First-principles data

rVV10 predicts that the Te_Se defect (site 2 of 4) in 4Hc-TaSe₂ [P6₃mc] (1 out of 24) has a substitution energy E_sub of 0.8 eV.
hybrid DFT (HSE06) gives the Sr_Gd defect in anti-Th3P4-type Gd₄Sb₃ (1 out of 16) a substitution energy E_sub of 0.4 eV.
DFT (r2SCAN) predicts that the neutral Va_H defect (5-fold site) in γ-GdH₃ (24 atoms/cell) has a density of states within about 0.4 eV of the Fermi energy of 0.063 states/eV per atom, a total magnetic moment per cell of 42.97 μB and a max. atomic spin moment ms of 6.848 μB.
DFT-PBEsol predicts that a (001)-oriented surface of monoclinic NdP₅ [P2₁/m] (slab thickness = 10.4 Å) (remark: doubtful: the result may owe much to the strain of another method's geometry) has a density of states within about 0.2 eV of the Fermi energy of 0.713 states/eV per atom.
hybrid DFT (HSE06) predicts that monoclinic Zr₂Co₁₂GaSi₆ [Pm] (distant pair) has a computed gap between the highest occupied and lowest unoccupied levels of 0.000 eV.
DFT (r2SCAN) predicts that B substituting for C (site 2 of 4) in NaC4N3 [P-1] (3.12% B) has a total magnetic moment per cell of 1 μB and a max. atomic spin moment ms of 0.234 μB.
MS-PBEl predicts that the Ir_Ta defect in D022 TaAl₃ [I4/mmm] (1 out of 9) (remark: doubtful: it includes the strain energy of another functional's geometry) has a substitution energy E_sub of -0.1 eV.
HSE03 predicts that monoclinic AlNb₂C [Cm] has a volume per atom of 14 Å³ per atom.
hybrid DFT (HSE06) predicts that a (001)-oriented surface of orthorhombic Sr₂Sn [Pnma] (slab thickness = 15.0 Å) has an E_vac − E_VBM of 2.6 eV.
WC predicts that the neutral Va_Pt defect (5-fold site) in tetragonal Zr₂Pt₃NiSi₄ [P4̄m2] (40-atom supercell, referenced to the pure elements) (remark: doubtful: it includes the strain energy of another functional's geometry) has a defect formation energy of 3.2 eV.
DFT (r2SCAN) predicts that a (0001)-oriented surface of hexagonal Mg₂RuSn [P6₃/mmc] (slab thickness = 8.6 Å) has a surface energy σ of 0.9 J/m^2.
TM predicts that trigonal Au₄In₃Sn₃ [P3m1] has a density of states within about 0.4 eV of the Fermi energy of 0.367 states/eV per atom.
r2SCAN+rVV10 gives the Ge_Ga defect in cubic V₆IrGa [Pm3̄] (1 out of 4) a density of states within about 0.4 eV of the Fermi energy of 0.895 states/eV per atom.
hybrid DFT (HSE06) predicts that trigonal ZrTa₇C₄ [P3m1] has a formation energy from the elements of -0.8 eV per atom.
rVV10 gives monoclinic NbSn₂S₆ [C2/m] a volume per atom of 23 Å³ per atom.
DFT (r2SCAN) predicts that the neutral Sb_S defect (2-fold site) in a sheet of Sb₂S₃ (30 atoms/cell) (remark: doubtful) has an E_vac − E_VBM of 5.3 eV.